{"compound": "MgCdGe2O4", "space_group": "P4mm", "method": "r²SCAN+rVV10", "energy of formation [eV per atom]": -1.42}
{"compound": "ordered Si0.5Ge0.5", "space_group": "Imm2", "method": "optB86b-vdW", "energy of formation [eV per atom]": 0.02}
{"compound": "Sc2CaS4", "space_group": "Fd-3m", "method": "DFT (PBEsol)", "remark": "doubtful: it includes the strain energy of another functional's geometry", "energy of formation [eV per atom]": -2.05}
{"compound": "TiMn6Al3As3", "space_group": "P-6m2", "method": "PET-OMat-S (machine-learned potential)", "energy of formation [eV per atom]": -0.31}
{"compound": "Ba2HfO4", "space_group": "I4/mmm", "method": "DFT (PBE)", "energy of formation [eV per atom]": -3.15}
{"compound": "TiP2S6", "space_group": "Fdd2", "method": "DFT (PBEsol)", "energy of formation [eV per atom]": -0.61}
{"compound": "Pb2HfZrO6", "space_group": "Fm-3m", "method": "rSCAN", "remark": "doubtful: it includes the strain energy of another functional's geometry", "energy of formation [eV per atom]": -2.70}
{"compound": "Mg2Ho3V6", "space_group": "Im-3m", "method": "DFT (PBE)", "energy of formation [eV per atom]": 0.32}
{"compound": "Hf4Ru2BN", "space_group": "P-3m1", "method": "DFT (PBE)", "energy of formation [eV per atom]": -0.65}
{"compound": "SrAl2ZrO6", "space_group": "I-42m", "method": "DFT-LDA", "energy of formation [eV per atom]": -3.43}
{"compound": "Zr2GaBiTe2", "space_group": "P-4m2", "method": "DFT (PBEsol)", "energy of formation [eV per atom]": -0.72}
{"compound": "CaZn2Ge2", "space_group": "P4/nmm", "method": "DFT (PBEsol)", "energy of formation [eV per atom]": -0.36}
{"compound": "RbLiSe", "space_group": "F-43m", "method": "r2SCAN meta-GGA", "energy of formation [eV per atom]": -1.04}
{"compound": "Ca2CoSi2O7", "space_group": "P-421m", "system": "spins ferromagnetic", "method": "DFT-LDA", "remark": "doubtful: it includes the strain energy of another functional's geometry", "energy of formation [eV per atom]": -2.88}
{"compound": "AgSn2As2", "space_group": "R-3m", "method": "DFT (PBEsol)", "energy of formation [eV per atom]": 0.01}
{"compound": "GeGaSbS4", "space_group": "I-4m2", "method": "MACE-MPA-0 (machine-learned potential)", "energy of formation [eV per atom]": -0.21}
{"compound": "La2ZnTi3O10", "space_group": "I-4m2", "method": "DFT (PBE)", "energy of formation [eV per atom]": -3.03}
{"compound": "InGa2AlAs4", "space_group": "Cm", "method": "PET-OMAD-S (machine-learned potential)", "energy of formation [eV per atom]": -0.29}
{"compound": "SnHfSi2O8", "space_group": "Imm2", "method": "r2SCAN meta-GGA", "energy of formation [eV per atom]": -2.75}
{"compound": "BaSrNbTiO6", "space_group": "Pmmm", "method": "DFT-LDA", "remark": "doubtful: it includes the strain energy of another functional's geometry", "energy of formation [eV per atom]": -3.40}
{"compound": "HfTa5N6", "space_group": "P-31m", "method": "DFT-LDA", "remark": "doubtful: it includes the strain energy of another functional's geometry", "energy of formation [eV per atom]": -1.67}
{"compound": "ordered HgS0.5Se0.5", "space_group": "P3m1", "method": "DFT (PBEsol)", "remark": "doubtful", "energy of formation [eV per atom]": -0.18}
{"compound": "Mn2OTe", "space_group": "R-3m", "method": "SCAN", "remark": "doubtful: it includes the strain energy of another functional's geometry", "energy of formation [eV per atom]": -0.83}
{"compound": "CdMnSSe", "space_group": "Cm", "method": "DFT (PBEsol)", "energy of formation [eV per atom]": -0.47}
{"compound": "L11 NiCu", "space_group": "R-3m", "method": "r2SCAN meta-GGA", "remark": "doubtful: it includes the strain energy of another functional's geometry", "energy of formation [eV per atom]": 0.04}
{"compound": "KLaTi2O6", "space_group": "Amm2", "method": "SevenNet-l3i5 (machine-learned potential)", "energy of formation [eV per atom]": -3.06}
{"compound": "Ni2AgSn", "space_group": "Fm-3m", "method": "DFT (PBE)", "energy of formation [eV per atom]": -0.04}
{"compound": "TiSi2O6", "space_group": "C222", "method": "vdW-DF2", "remark": "doubtful: it includes the strain energy of another functional's geometry", "energy of formation [eV per atom]": -3.01}
{"compound": "Ga3Al3PSb5", "space_group": "P3m1", "method": "DFT-LDA", "energy of formation [eV per atom]": -0.14}
{"compound": "Sc8O8STe3", "space_group": "P4/mmm", "method": "MACE-MPA-0 (machine-learned potential)", "energy of formation [eV per atom]": -2.89}
{"compound": "AlB7P8", "space_group": "Imm2", "method": "PBE+D3(BJ)", "energy of formation [eV per atom]": 0.18}
{"compound": "Zr2NSe", "space_group": "P4/mmm", "method": "DFT (PBE)", "energy of formation [eV per atom]": -0.82}